Simulation summary

At the MACE-MPA-0 (machine-learned potential) level, InAlSe3 [R-3c] shows a G_Hill of 11.95 GPa, a Hill Young's modulus EH of 33.30 GPa, a C11 of 86.65 GPa, a C12 of 73.30 GPa, a C13 of 27.38 GPa and a C33 of 63.40 GPa.